Computed values

- a single Ir adatom on Pt(111) under 3% of biaxial tension: transition-state theory on r2SCAN+rVV10 with PBEsol's prefactor (remark: not checked against measurements; functionals disagree on its spin; the slab's magnetism may be an artefact) rate constant k_hop(25 °C) per path, easiest direction 32 s⁻¹, rate constant k_hop(100 °C) per path, easiest direction 5300 s⁻¹, rate constant k_hop(250 °C) per path, easiest direction 1.8e+06 s⁻¹, rate constant k_hop(400 °C) per path, easiest direction 4.6e+07 s⁻¹
- single Mo adatom on Ag(111) with both in-plane lattice constants reduced by 1.5%: transition-state theory on PBEsol with r2SCAN+rVV10's prefactor (remark: not checked against measurements; only a scale, as the barrier is under 3 kT) rate constant k_hop(25 °C) per path, easiest direction 3.1e+11 s⁻¹, rate constant k_hop(100 °C) per path, easiest direction 4e+11 s⁻¹, rate constant k_hop(250 °C) per path, easiest direction 5.4e+11 s⁻¹, rate constant k_hop(400 °C) per path, easiest direction 6.4e+11 s⁻¹
- isolated Cr adatom on Rh(110): transition-state theory on RPBE with PBEsol's prefactor (remark: the same calculation in r2SCAN+rVV10 missed its lab check on barriers) rate constant k_hop(25 °C) per path, easiest direction 3.2e+08 s⁻¹, rate constant k_hop(100 °C) per path, easiest direction 1.7e+09 s⁻¹, rate constant k_hop(250 °C) per path, easiest direction 1.1e+10 s⁻¹, rate constant k_hop(400 °C) per path, easiest direction 3.2e+10 s⁻¹
- isolated H adatom on Al(110): transition-state theory on PBEsol with r2SCAN+rVV10's prefactor (remark: the same calculation in r2SCAN+rVV10 missed its lab check on barriers) rate constant k_hop(25 °C) per path, easiest direction 1e+10 s⁻¹, rate constant k_hop(100 °C) per path, easiest direction 4e+10 s⁻¹, rate constant k_hop(250 °C) per path, easiest direction 1.9e+11 s⁻¹, rate constant k_hop(400 °C) per path, easiest direction 4.8e+11 s⁻¹
- isolated Ir atom adsorbed on diamond(111) capped by a full monolayer of H, one per top C atom: transition-state theory on PBEsol (remark: the same calculation in r2SCAN+rVV10 missed its lab check on barriers; it has partly or wholly broken a bond of the surface; the prefactor is assumed, and may be tenfold off) rate constant k_hop(25 °C) per path, easiest direction 2.1e-05 s⁻¹, rate constant k_hop(100 °C) per path, easiest direction 0.084 s⁻¹, rate constant k_hop(250 °C) per path, easiest direction 1200 s⁻¹, rate constant k_hop(400 °C) per path, easiest direction 250000 s⁻¹
- adsorbed Ru monomer on a pseudomorphic Ti double layer on Ta(110): transition-state theory on r2SCAN+rVV10 with PBEsol's prefactor (remark: not checked against measurements; the added element's arrangement is assumed) rate constant k_hop(25 °C) per path, easiest direction 1.7e+06 s⁻¹, rate constant k_hop(100 °C) per path, easiest direction 3.2e+07 s⁻¹, rate constant k_hop(250 °C) per path, easiest direction 8.9e+08 s⁻¹, rate constant k_hop(400 °C) per path, easiest direction 5.6e+09 s⁻¹
- single Na adatom on uncoated InAs(110): transition-state theory on HSE06//r2SCAN+rVV10 with r2SCAN+rVV10's prefactor (remark: the same calculation in r2SCAN+rVV10 missed its lab check on barriers; the prefactor is assumed, and may be tenfold off) rate constant k_hop(25 °C) per path, easiest direction 3.1e+06 s⁻¹, rate constant k_hop(100 °C) per path, easiest direction 4.9e+07 s⁻¹, rate constant k_hop(250 °C) per path, easiest direction 1.2e+09 s⁻¹, rate constant k_hop(400 °C) per path, easiest direction 6.7e+09 s⁻¹
- single Mn adatom on uncoated MgO(100): transition-state theory on r2SCAN+rVV10 (remark: this method missed its lab check on barriers) rate constant k_hop(25 °C) per path, easiest direction 2900 s⁻¹, rate constant k_hop(100 °C) per path, easiest direction 180000 s⁻¹, rate constant k_hop(250 °C) per path, easiest direction 2e+07 s⁻¹, rate constant k_hop(400 °C) per path, easiest direction 2.7e+08 s⁻¹
- isolated Zn adatom on W(110): transition-state theory on PBEsol with r2SCAN+rVV10's prefactor (remark: the same calculation in r2SCAN+rVV10 missed its lab check on barriers) rate constant k_hop(25 °C) per path, easiest direction 2.3e+07 s⁻¹, rate constant k_hop(100 °C) per path, easiest direction 2.2e+08 s⁻¹, rate constant k_hop(250 °C) per path, easiest direction 3.1e+09 s⁻¹, rate constant k_hop(400 °C) per path, easiest direction 1.3e+10 s⁻¹
- single Bi adatom on bare CoSi2(111), ending in a Si-Co-Si trilayer: transition-state theory on RPBE with r2SCAN+rVV10's prefactor (remark: the same calculation in r2SCAN+rVV10 missed its lab check on barriers) rate constant k_hop(25 °C) per path, easiest direction 13 s⁻¹, rate constant k_hop(100 °C) per path, easiest direction 2200 s⁻¹, rate constant k_hop(250 °C) per path, easiest direction 760000 s⁻¹, rate constant k_hop(400 °C) per path, easiest direction 1.9e+07 s⁻¹
- isolated N adatom on Nb(110): transition-state theory on RPBE with r2SCAN+rVV10's prefactor (remark: the same calculation in r2SCAN+rVV10 missed its lab check on barriers) rate constant k_hop(25 °C) per path, easiest direction 2e-05 s⁻¹, rate constant k_hop(100 °C) per path, easiest direction 0.066 s⁻¹, rate constant k_hop(250 °C) per path, easiest direction 710 s⁻¹, rate constant k_hop(400 °C) per path, easiest direction 120000 s⁻¹
- isolated Ag adatom on Ru(101̄0): transition-state theory on RPBE with PBEsol's prefactor (remark: the same calculation in r2SCAN+rVV10 missed its lab check on barriers; the program warned about an electronic state; the slab's magnetism may be an artefact) rate constant k_hop(25 °C) per path, easiest direction 2.8e+10 s⁻¹, rate constant k_hop(100 °C) per path, easiest direction 7.5e+10 s⁻¹